ordered Hf0.5Zr0.5O2 (Pc), germanium replacing hafnium, an ordered alloy, in its lowest form at each charge | DD-r²SCAN (remark: not checked against measurements) | lowest principal value of the elastic dipole tensor for q = -2, EF = E_VBM (positive = expansive) 10.0 eV | second-largest principal value of the elastic dipole tensor Pij at q = -2 with the Fermi level at the valence band edge (positive sign for expansion) 13.2 eV | most positive principal value of the elastic dipole tensor for charge state -2, Fermi level pinned at the VBM (positive for an expansive defect) 19.2 eV
diamond cubic Si (Fd-3m), divacancy, in its lowest form at each charge | r²SCAN | lowest principal value of the elastic dipole tensor for q = +1, EF = E_VBM (positive = expansive) -31.6 eV | second-largest principal value of the elastic dipole tensor Pij at q = +1 with the Fermi level at the valence band edge (positive sign for expansion) -8.7 eV | most positive principal value of the elastic dipole tensor for charge state +1, Fermi level pinned at the VBM (positive for an expansive defect) 0.1 eV
monoclinic HfO2, technetium replacing hafnium, in its lowest form at each charge | r²SCAN (remark: the supercell may bias an open shell's anisotropy; not checked against measurements) | lowest principal elastic dipole moment at charge 0 (positive sign: defect expands the lattice) -7.9 eV | median of the three elastic dipole tensor eigenvalues for the defect with charge 0 (positive when the crystal tends to expand) -0.8 eV | largest eigenvalue of the defect force-dipole tensor at charge 0 (positive when the defect expands the lattice) 3.0 eV
3C-SiC, germanium at an interstitial site, in the lowest form on its migration path | HSE (remark: not checked against measurements) | lowest principal value of the elastic dipole tensor for q = +4, EF = E_VBM (positive = expansive) 16.7 eV | second-largest principal value of the elastic dipole tensor Pij at q = +4 with the Fermi level at the valence band edge (positive sign for expansion) 18.0 eV | most positive principal value of the elastic dipole tensor for charge state +4, Fermi level pinned at the VBM (positive for an expansive defect) 18.3 eV
corundum (Al2O3), oxygen self-interstitial paired with an oxygen self-interstitial, in its lowest form at each charge | DD-r²SCAN (remark: not checked against measurements) | lowest principal elastic dipole moment at charge 0 (positive sign: defect expands the lattice) 25.7 eV | median of the three elastic dipole tensor eigenvalues for the defect with charge 0 (positive when the crystal tends to expand) 33.8 eV | largest eigenvalue of the defect force-dipole tensor at charge 0 (positive when the defect expands the lattice) 64.7 eV
zinc-blende GaAs (F-43m), oxygen replacing arsenic paired with hydrogen at an interstitial site, in its lowest form at each charge | DD-r²SCAN | lowest principal value of the elastic dipole tensor for q = +2, EF = E_VBM (positive = expansive) -0.7 eV | second-largest principal value of the elastic dipole tensor Pij at q = +2 with the Fermi level at the valence band edge (positive sign for expansion) 6.6 eV | most positive principal value of the elastic dipole tensor for charge state +2, Fermi level pinned at the VBM (positive for an expansive defect) 7.7 eV
wurtzite GaN, silicon replacing gallium paired with fluorine at an interstitial site, in its lowest form at each charge | HSE (remark: not checked against measurements) | lowest principal elastic dipole moment at charge 0 (positive sign: defect expands the lattice) 1.4 eV | median of the three elastic dipole tensor eigenvalues for the defect with charge 0 (positive when the crystal tends to expand) 3.0 eV | largest eigenvalue of the defect force-dipole tensor at charge 0 (positive when the defect expands the lattice) 3.4 eV
HfSiO4 (I41/amd), interstitial H next to interstitial H, in its lowest form at each charge | DD-r²SCAN (remark: the pair may not be bound; not checked against measurements) | lowest principal value of the elastic dipole tensor for q = +2, EF = E_VBM (positive = expansive) -0.1 eV | second-largest principal value of the elastic dipole tensor Pij at q = +2 with the Fermi level at the valence band edge (positive sign for expansion) 6.6 eV | most positive principal value of the elastic dipole tensor for charge state +2, Fermi level pinned at the VBM (positive for an expansive defect) 12.9 eV
InGaZnO4 (P2/m), tungsten replacing indium paired with a vacant indium site, with its cations ordered, in its lowest form at each charge | HSE (remark: the supercell may bias an open shell's anisotropy; not checked against measurements) | lowest principal value of the elastic dipole tensor for q = +1, EF = E_VBM (positive = expansive) -6.4 eV | second-largest principal value of the elastic dipole tensor Pij at q = +1 with the Fermi level at the valence band edge (positive sign for expansion) -3.4 eV | most positive principal value of the elastic dipole tensor for charge state +1, Fermi level pinned at the VBM (positive for an expansive defect) 10.9 eV
w-AlN, carbon replacing aluminum, in its lowest form at each charge | DD-r²SCAN (remark: not checked against measurements) | lowest principal elastic dipole moment at charge 0 (positive sign: defect expands the lattice) -14.3 eV | median of the three elastic dipole tensor eigenvalues for the defect with charge 0 (positive when the crystal tends to expand) -13.6 eV | largest eigenvalue of the defect force-dipole tensor at charge 0 (positive when the defect expands the lattice) 2.8 eV
bixbyite In2O3 (Ia-3), tantalum replacing indium, in its lowest form at each charge | r²SCAN (remark: not checked against measurements) | lowest principal value of the elastic dipole tensor for q = +2, EF = E_VBM (positive = expansive) -2.0 eV | second-largest principal value of the elastic dipole tensor Pij at q = +2 with the Fermi level at the valence band edge (positive sign for expansion) -1.9 eV | most positive principal value of the elastic dipole tensor for charge state +2, Fermi level pinned at the VBM (positive for an expansive defect) -1.3 eV
β-Si3N4, phosphorus replacing silicon paired with a vacant nitrogen site, in its lowest form at each charge | r²SCAN (remark: not checked against measurements) | lowest principal elastic dipole moment at charge 0 (positive sign: defect expands the lattice) -17.1 eV | median of the three elastic dipole tensor eigenvalues for the defect with charge 0 (positive when the crystal tends to expand) -7.7 eV | largest eigenvalue of the defect force-dipole tensor at charge 0 (positive when the defect expands the lattice) 9.0 eV
MgO (Fm-3m), nitrogen at an interstitial site, in the lowest form on its migration path | r²SCAN (remark: the supercell may bias an open shell's anisotropy; not checked against measurements) | lowest principal value of the elastic dipole tensor for q = +1, EF = E_VBM (positive = expansive) 13.4 eV | second-largest principal value of the elastic dipole tensor Pij at q = +1 with the Fermi level at the valence band edge (positive sign for expansion) 13.4 eV | most positive principal value of the elastic dipole tensor for charge state +1, Fermi level pinned at the VBM (positive for an expansive defect) 20.3 eV
beta-Ga2O3 (C2/m), antimony replacing gallium, in its lowest form at each charge | r²SCAN (remark: not checked against measurements) | lowest principal elastic dipole moment at charge 0 (positive sign: defect expands the lattice) 15.3 eV | median of the three elastic dipole tensor eigenvalues for the defect with charge 0 (positive when the crystal tends to expand) 16.8 eV | largest eigenvalue of the defect force-dipole tensor at charge 0 (positive when the defect expands the lattice) 19.4 eV